DFT results

r²SCAN gives MnCoPtGa (F-43m) an electronic DOS in a window of about ±0.4 eV centered on the Fermi energy of 0.262 states/eV per atom, a degree of spin polarisation around EF of 42.73 % and a maximum local spin moment of 3.609 Bohr magnetons.
HSE06 gives HfPd3 (Pm-3m) an electronic DOS in a window of about ±0.4 eV centered on the Fermi energy of 0.255 states/eV per atom.
BEEF-vdW gives VCrB2 (Amm2) (1 + 1 superlattice) an electronic DOS in a window of about ±0.4 eV centered on the Fermi energy of 0.545 states/eV per atom.
r²SCAN+D3(BJ) gives HfTiI5Br (Cm) (1 + 1 superlattice) an electronic DOS in a window of about ±0.4 eV centered on the Fermi energy of 0.311 states/eV per atom.